WC gives Ge1 Pd1 Pt1 in #119 a density of states within about 0.4 eV of the Fermi energy of 0.310 states/eV per atom. DFT-PBEsol predicts that a Ga_Al center in Al4 Ba1 Zn3 in #123 (site fraction 1/16) has an energy of substitution of -0.13 eV. DFT-r2SCAN gives La2 Na1 S2 Se2 Tl1 in #10 a directionally averaged hole effective mass (harmonic mean) of 0.360 m₀ and a mixing enthalpy with respect to P2/m NaLa2TlSe4 and P2/m NaLa2TlS4 of 10.55 meV atom⁻¹. DFT-PBEsol predicts that a Sn_I center (site 2 of 2) in a sheet of I4 In1 Li1 O12 (site fraction 1/8) (remark: doubtful) has an EA of 6.70 eV. DFT-PBEsol predicts that La4YSe5 in I4/m has a mean atomic volume of 26.4 A^3/atom. DFT-HSE06 predicts that In substituting for Sb in Cu3SbSe4 in I-42m (1 in 4) has an energy of substitution of -0.39 eV. DFT-HSE06 gives a thin film exposing the (100) face of C5 Hf4 Ti1 (≈7-Å-thick layer, film plane {310} in the underlying cubic frame, outermost C exchanged for Ge) a density of states within about 0.2 eV of the Fermi energy of 0.297 states/eV per atom. r2SCAN+D3(BJ) predicts that Hf6 P3 S2 Se4 in #12 has a ρ of 8.038 g/cc, an avg. NN distance rNN of 2.576 angstrom, a lattice parameter a of 6.351 angstrom, a b of 11.00 angstrom, a c of 9.360 angstrom and a conventional unit cell angle β of 102.8 deg. DFT (LDA) predicts that a P_S center (next to 1 Ag, 1 Ga and 2 Zn) in Ag1 Ga1 S3 Zn1 in #8 (site fraction 1/18) has a calculated widest band gap in the vicinity of the Fermi level of 0.658 eV and a calculated highest occupied to lowest unoccupied eigenvalue gap of 0.000 eV. DFT-HSE06 predicts that the (10-10) face of Ba1 Co1 La2 in #164 (10.5 Å thick layer) has a density of states within about 0.2 eV of the Fermi energy of 0.853 states/eV per atom. MACE-MPA-0 (machine-learned potential) predicts that a neutral Zn vacancy (site 2 of 2) in Mg2Zn3S5 in Imm2 (30-atom cell, from the pure elements) has an E_f of 3.99 eV. DFT-r2SCAN predicts that Sr2NiBiO6 in I4/mmm has a lattice parameter a of 5.656 angstrom, a c of 8.006 angstrom, a ρ of 6.988 g/cc, an avg. NN distance rNN of 2.107 angstrom and an average distance from Sr to its 12 nearest neighbors of 2.831 angstrom. DFT-PBEsol gives Ba1 Pd1 Zn2 in #160 (remark: without LO-TO splitting) a highest Γ-point phonon frequency of 202 cm^-1. DFT-PBEsol predicts that a Mg_Ga center (site 7 of 7) in As3 Ga7 P4 in #8 (site fraction 1/14) has an energy of substitution of 0.61 eV. DFT-HSE06 predicts that the (001) face of Al3 Si2 Y2 in #12 (6.4 Å thick layer) has a density of states within about 0.2 eV of the Fermi energy of 0.226 states/eV per atom. DFT-r2SCAN gives the (100) face of La1 O2 Sb1 Y1 in #107 (9.8 Å thick layer) a surface energy σ of 0.90 J/m2. DFT-PBEsol gives a Cl_O center (site 1 of 2) in Fe1 Mn2 Mo1 O6 in #146 (site fraction 1/24) (remark: doubtful) an energy of substitution of 3.10 eV. PET-OMat-S (machine-learned potential) gives a neutral V_Si center (4-fold site) in Ge1 Pt4 Si3 Y2 in #115 (30-atom supercell, referenced to the pure elements) an E_f of 1.11 eV. PET-OMat-S (machine-learned potential) predicts that the (110) face of Mn1 Mo1 V2 in #225 (8.3 Å thick layer) has a surface energy σ of 2.80 J/m2. r2SCAN+D3(BJ) gives Te8 Ti3 V1 in #166 a formation energy of -0.71 eV atom⁻¹. DFT-HSE06 predicts that a Cd_Ga center (2-fold site) in Co1 Ga5 in #140 (site fraction 1/20) has a density of states within about 0.4 eV of the Fermi energy of 0.327 states/eV per atom. DFT-r2SCAN gives the (001) face of Ca2 Ir1 Sr1 in #63 (13.8 Å thick layer) a surface energy σ of 0.48 J/m2. TASK predicts that protactinium(IV) chloride (PaCl4) in #141 has a largest atomic spin magnetic moment of 1.077 μ_B. DFT-HSE06 predicts that a neutral V_Y center in Ga1 Si2 Y2 in #127 (30-atom supercell) has a density of states within about 0.4 eV of the Fermi energy of 0.322 states/eV per atom.